Calculated properties

cleavage of HCOOH* into CHOH* and O* on the (0001) face of ruthenium predosed with 1.9 chd per square nanometre, 1.59 nm² cell, chd: 1,3-cyclohexadiene | rev-vdW-DF2 (remark: this method missed its lab check on clean surfaces' barriers; any barrier to entering the layer is left out) | Ea,app (from the gas-phase reactant) -0.11 eV
reaction Mo(CH2CHCH2)Cp(CO)2* → Mo(CH2CHCH2)(CO)2* + (Cp)* on Mo(110) precovered with 11.4 O per nm², 1.75 nm² of surface per periodic cell | rev-vdW-DF2 (remark: this method missed its lab check on clean surfaces' barriers; the layer has a lower arrangement that the search missed; the layer rearranges into a higher form than its reference, and a lower one may exist; a lower path may have been missed; only an estimate, as no saddle converged; DFT didn't follow the whole path) | Ea,app (from the gas-phase reactant) 1.75 eV
SiH4* → SiH3* + H* on acac-precovered Ir(211) (1.6 acac/nm²), 1.82 nm² cell, acac: acetylacetonate | rev-vdW-DF2 (remark: this method missed its lab check on clean surfaces' barriers; the layer has a lower arrangement that the search missed; counts from the reactant's rearranged layer; the search may have missed a lower arrangement of the layer; the saddle is mainly another motion than the bond's breaking; further bonds break past the saddle) | Ea,app (from the gas-phase reactant) 0.19 eV